According to RPBE//rev-vdW-DF2, SiCl3CH2CHCH2(a) → SiCl2CH2CHCH2(a) + Cl(a) on NiSi(111)-Ni/Si has an E_TS − E_IS, with the adsorbed reactant as initial state of 1.11 eV and a transition-state level on the energy profile, with the gas-phase reactant as zero of 0.54 eV.

At the optB88-vdW//rev-vdW-DF2 level, Al(CH3)2* → Al(CH3)* + CH3* on Rh(211) (remark: the same calculation in rev-vdW-DF2 missed its lab check) shows an E_TS − E_IS, with the adsorbed reactant as initial state of 0.02 eV.

According to rev-vdW-DF2, the reaction Al(C2H5)I2* → AlI2* + C2H5* on Al-terminated Al3Ta(110) (remark: this method missed its lab check) has an E_TS − E_IS, with the adsorbed reactant as initial state of 0.73 eV and a transition-state level on the energy profile, with the gas-phase reactant as zero of -1.53 eV.

At the RPBE//rev-vdW-DF2 level, COOH(a) → CO2(a) + H(a) on NiAl(110)-Al/Ni shows an E_TS − E_IS, with the adsorbed reactant as initial state of 1.26 eV.